## Ca19Ag8N7 [Fm-3m]
r2SCAN results
volume-normalized absorption cross section of a small nanosphere in water (400–700 nm): 28 μm²/μm³
volume-normalized absorption cross section of a small nanosphere in water (700–1350 nm): 10 μm²/μm³

## cubic MgRh2Sb [#225]
r2SCAN results
volume-normalized absorption cross section of a small nanosphere in water (400–700 nm): 16 μm²/μm³
volume-normalized absorption cross section of a small nanosphere in water (700–1350 nm): 9.2 μm²/μm³

## orthorhombic NiCuZn [#44]
r2SCAN results
volume-normalized absorption cross section of a small nanosphere in water (400–700 nm): 21 μm²/μm³
volume-normalized absorption cross section of a small nanosphere in water (700–1350 nm): 4.3 μm²/μm³

## monoclinic Ca3Ni4In7 [#12]
r2SCAN results
volume-normalized absorption cross section of a small nanosphere in water (400–700 nm): 20 μm²/μm³
volume-normalized absorption cross section of a small nanosphere in water (700–1350 nm): 4.7 μm²/μm³

## tetragonal Ni7GeSi2 [#139]
r2SCAN results
volume-normalized absorption cross section of a small nanosphere in water (400–700 nm): 21 μm²/μm³
volume-normalized absorption cross section of a small nanosphere in water (700–1350 nm): 4.1 μm²/μm³

## monoclinic LaIrZn11 [#12]
r2SCAN results
volume-normalized absorption cross section of a small nanosphere in water (400–700 nm): 14 μm²/μm³
volume-normalized absorption cross section of a small nanosphere in water (700–1350 nm): 3.9 μm²/μm³

## cubic Ti4C3N [#221]
r2SCAN results
volume-normalized absorption cross section of a small nanosphere in water (400–700 nm): 11 μm²/μm³
volume-normalized absorption cross section of a small nanosphere in water (700–1350 nm): 9.1 μm²/μm³

## tetragonal Sc2NbCu [#123]
r2SCAN results
volume-normalized absorption cross section of a small nanosphere in water (400–700 nm): 18 μm²/μm³
volume-normalized absorption cross section of a small nanosphere in water (700–1350 nm): 4.8 μm²/μm³

## orthorhombic Sr3Ni4Ge4 [#71]
r2SCAN results
volume-normalized absorption cross section of a small nanosphere in water (400–700 nm): 28 μm²/μm³
volume-normalized absorption cross section of a small nanosphere in water (700–1350 nm): 6.9 μm²/μm³

## tetragonal La5ZnSe4 [#139]
r²SCAN+rVV10 results
volume-normalized absorption cross section of a small nanosphere in water (400–700 nm): 34 μm²/μm³
volume-normalized absorption cross section of a small nanosphere in water (700–1350 nm): 11 μm²/μm³

## tetragonal Ca2YPt [#99]
r2SCAN results
volume-normalized absorption cross section of a small nanosphere in water (400–700 nm): 47 μm²/μm³
volume-normalized absorption cross section of a small nanosphere in water (700–1350 nm): 6.2 μm²/μm³

## monoclinic BaMg9Zn3 [#12]
r2SCAN results
volume-normalized absorption cross section of a small nanosphere in water (400–700 nm): 10 μm²/μm³
volume-normalized absorption cross section of a small nanosphere in water (700–1350 nm): 2.4 μm²/μm³

## tetragonal YAgGa6 [#123]
r2SCAN results
volume-normalized absorption cross section of a small nanosphere in water (400–700 nm): 9.6 μm²/μm³
volume-normalized absorption cross section of a small nanosphere in water (700–1350 nm): 3.4 μm²/μm³

## hexagonal FeNi6Zn2 [#189]
r2SCAN results
volume-normalized absorption cross section of a small nanosphere in water (400–700 nm): 16 μm²/μm³
volume-normalized absorption cross section of a small nanosphere in water (700–1350 nm): 4.3 μm²/μm³

## tetragonal Ta4NbGe3 [#140]
r2SCAN results
volume-normalized absorption cross section of a small nanosphere in water (400–700 nm): 12 μm²/μm³
volume-normalized absorption cross section of a small nanosphere in water (700–1350 nm): 4.5 μm²/μm³

## monoclinic ZrNiAl3 [#11]
r2SCAN results
volume-normalized absorption cross section of a small nanosphere in water (400–700 nm): 12 μm²/μm³
volume-normalized absorption cross section of a small nanosphere in water (700–1350 nm): 5.2 μm²/μm³

## tetragonal NiRhCu2 [#99]
r2SCAN results
volume-normalized absorption cross section of a small nanosphere in water (400–700 nm): 14 μm²/μm³
volume-normalized absorption cross section of a small nanosphere in water (700–1350 nm): 2.8 μm²/μm³

## Ba2Ni4Ga3Ge [P-4m2]
r2SCAN results
volume-normalized absorption cross section of a small nanosphere in water (400–700 nm): 28 μm²/μm³
volume-normalized absorption cross section of a small nanosphere in water (700–1350 nm): 6.0 μm²/μm³

## rhombohedral RhPd2Cu [#160]
r2SCAN results
volume-normalized absorption cross section of a small nanosphere in water (400–700 nm): 13 μm²/μm³
volume-normalized absorption cross section of a small nanosphere in water (700–1350 nm): 3.1 μm²/μm³

## monoclinic Ba2Pt2In3Sn [#8]
r2SCAN results
volume-normalized absorption cross section of a small nanosphere in water (400–700 nm): 21 μm²/μm³
volume-normalized absorption cross section of a small nanosphere in water (700–1350 nm): 6.9 μm²/μm³

## Y4PdAg2Ga [R-3m]
r2SCAN results
volume-normalized absorption cross section of a small nanosphere in water (400–700 nm): 22 μm²/μm³
volume-normalized absorption cross section of a small nanosphere in water (700–1350 nm): 8.6 μm²/μm³

## tetragonal Y4CSe3 [#139]
r2SCAN results
volume-normalized absorption cross section of a small nanosphere in water (400–700 nm): 14 μm²/μm³
volume-normalized absorption cross section of a small nanosphere in water (700–1350 nm): 23 μm²/μm³

## Au3In2Bi [Cmcm]
r2SCAN results
volume-normalized absorption cross section of a small nanosphere in water (400–700 nm): 13 μm²/μm³
volume-normalized absorption cross section of a small nanosphere in water (700–1350 nm): 2.5 μm²/μm³

## tetragonal Pd6ZnSb [#123]
r2SCAN results
volume-normalized absorption cross section of a small nanosphere in water (400–700 nm): 14 μm²/μm³
volume-normalized absorption cross section of a small nanosphere in water (700–1350 nm): 3.3 μm²/μm³

## tetragonal SrCu12 [#139]
r2SCAN results
volume-normalized absorption cross section of a small nanosphere in water (400–700 nm): 23 μm²/μm³
volume-normalized absorption cross section of a small nanosphere in water (700–1350 nm): 3.0 μm²/μm³

## Zr2AlN MAX phase
r2SCAN results
volume-normalized absorption cross section of a small nanosphere in water (400–700 nm): 13 μm²/μm³
volume-normalized absorption cross section of a small nanosphere in water (700–1350 nm): 5.7 μm²/μm³

## monoclinic ScZr2 [#12]
r2SCAN results
volume-normalized absorption cross section of a small nanosphere in water (400–700 nm): 13 μm²/μm³
volume-normalized absorption cross section of a small nanosphere in water (700–1350 nm): 4.5 μm²/μm³

## Ba2PdGa3Sn4 [P-4m2]
r2SCAN results
volume-normalized absorption cross section of a small nanosphere in water (400–700 nm): 15 μm²/μm³
volume-normalized absorption cross section of a small nanosphere in water (700–1350 nm): 5.2 μm²/μm³

## hexagonal Ca2InBi2 [#194]
r²SCAN+rVV10 results
volume-normalized absorption cross section of a small nanosphere in water (400–700 nm): 17 μm²/μm³
volume-normalized absorption cross section of a small nanosphere in water (700–1350 nm): 5.8 μm²/μm³

## trigonal Y2CuAuGe2 [#156]
r2SCAN results
volume-normalized absorption cross section of a small nanosphere in water (400–700 nm): 14 μm²/μm³
volume-normalized absorption cross section of a small nanosphere in water (700–1350 nm): 1.7 μm²/μm³

## Sr2Zn3Ga4Ge [P-4m2]
r2SCAN results
volume-normalized absorption cross section of a small nanosphere in water (400–700 nm): 13 μm²/μm³
volume-normalized absorption cross section of a small nanosphere in water (700–1350 nm): 5.9 μm²/μm³

## Pr2Cu2Cd [C2/m]
r2SCAN results
volume-normalized absorption cross section of a small nanosphere in water (400–700 nm): 24 μm²/μm³
volume-normalized absorption cross section of a small nanosphere in water (700–1350 nm): 5.2 μm²/μm³